DFT results

Formula  Symmetry  expt.  Functional  Remark  Result
CoHfF$_6$  No. 12  -  r2SCAN+U+rVV10  -  mean Bader charge on cobalt atoms 1.58 e; mean Bader charge on hafnium atoms 2.93 e; mean Bader charge on fluorine atoms -0.75 e
In2SnO5  Cmcm  -  r²SCAN  -  Pugh ratio (K/G) 2.95; speed of sound (longitudinal) 6.09 km s⁻¹; transverse sound velocity 2.94 km s⁻¹; v$_m$ 3.31 km s⁻¹; Debye temperature θ$_D$ 407 K; κ$_{ph}$,min 1.1 W/(m K)
MgZnInBr$_5$  No. 15  -  r2SCAN+rVV10  -  nearest-neighbour bond length d(Zn–Br) 2.40 Å; nearest-neighbour bond length d(Mg–Br) 2.56 Å; nearest-neighbour bond length d(In–Br) 3.19 Å
Fe2TiO5  Cmcm  density = 4.39 g/cm³ (pseudobrookite, calculated from unit cell, X-ray)  r2SCAN+U  -  energy above hull (E$_{hull}$) 28 meV atom⁻¹; mass per unit volume 4.34 g/cm^3
Ag$_3$Ga  No. 44  -  r²SCAN  metallic, and in good metals electrons carry most of the heat  Pugh ratio (K/G) 3.82; speed of sound (longitudinal) 3.70 km s⁻¹; transverse sound velocity 1.63 km s⁻¹; v$_m$ 1.84 km s⁻¹; Debye temperature θ$_D$ 214 K; κ$_{ph}$,min 0.59 W/(m K)
BaPt$_2$SbAs  No. 11  -  r²SCAN  -  Ba 5p electron count per atom (filled states) 6.0; occupied Ba 5p band center relative to the Fermi level -13.35 eV; Pt 5d electron count per atom (filled states) 9.1; occupied Pt 5d band center relative to the Fermi level -3.46 eV; Sb 5s electron count per atom (filled states) 1.7; occupied Sb 5s band center relative to the Fermi level -9.90 eV
BaCu$_6$P$_4$  No. 139  -  r²SCAN  -  worst-axis ρ$_{0λ}$ 41.0 ×10⁻¹⁶ Ω m²
CsFe$_2$Br$_8$  No. 12  -  r2SCAN+U+rVV10  -  magnetization M 0.00 Bohr magnetons per atom